Computed values

## Si2CSn [Pmm2], at 3 GPa
DFT-r2SCAN results
lattice constant b: 4.499 Å
crystallographic density Dx: 4.720 g cm⁻³
⟨dNN⟩: 2.189 Å
longest C–neighbour distance in the first coordination sphere: 2.250 Å

## CuMn4Nb5 [P4/mmm]
MACE-MPA-0 (machine-learned potential) results
volume: 14.7 Å³/atom

## ZnSn3Cd2O6 [P4mm]
r2SCAN-L results
remark: doubtful: it includes the strain energy of another functional's geometry
ΔEf: -1.18 eV/atom

## PS3F [Pc]
rev-vdW-DF2 results
ΔEf: -0.72 eV/atom

## zircon-type ScVO4 [I41/amd], -3.6% uniaxial strain along [001], other dimensions held
vdW-DF3-opt2 results
elastic strain energy: 16.38 meV atom⁻¹
uniaxial tensile stress (negative in compression): -12.74 GPa

## B2 RuV [Pm-3m], at 4 GPa
SCAN results
computed bandgap: 0.00 eV
measured: RuV (CsCl type, Pm-3m) at ambient pressure: band gap = 0 eV (a metal, no gap)

## Co3Pd4Ni [Pmm2], +0.5% uniaxial strain along [010]
HSE12s results
DOS near EF (about ±0.2 eV): 0.333 states/eV per atom
spin polarization around the Fermi energy: -38.27 %
maximum local spin moment: 2.659 Bohr magnetons

## InAgMgTe3 [Cm]
DFT-r2SCAN results
volume: 34.0 Å³/atom

## Ir4Sb4SeS3 [R3]
DFT-r2SCAN results
ΔEf: -0.58 eV/atom

## FeNi [Pm-3m]
DFT-PBEsol results
remark: doubtful: the cell is unstable against strain in DFT
C11: 123.3 GPa
C12: 235.9 GPa
C44: 99.07 GPa

## CH4N2O [Pnma]
r2SCAN+D3(BJ) results
mh* (harmonic average over directions): 2.872 m_e

## Nb6GaAl [P-6m2]
DFT-r2SCAN results
DOS near EF (about ±0.2 eV): 1.271 states/eV per atom